Simulation summary

Formula	System	Theory	Remark	Result
w-AlN	beryllium dopant on an aluminum site complexed with a vacancy on the nitrogen sublattice, charge -1, spin 1/2, about Cs symmetry, nucleus: N with 4 Al at 1.87 to 1.92 Å, 3.66 Å from the atom with the most spin, mean of 2 alike	PBEsol on HSE06 geometries	the sign means little, as η is near 1	¹⁴N nuclear quadrupole coupling constant -0.25 MHz
c-BN	silicon dopant on a boron site complexed with a vacancy on the boron sublattice, charge -1, spin 1/2, about Cs symmetry, nucleus: N with 4 B at 1.56 to 1.58 Å, 2.43 Å from the atom with the most spin, mean of 2 alike	r2SCAN on HSE06 geometries	-	¹⁴N nuclear quadrupole coupling constant 0.13 MHz; ∫(ρ↑ − ρ↓) dV over the atom's Voronoi cell 0.044 electrons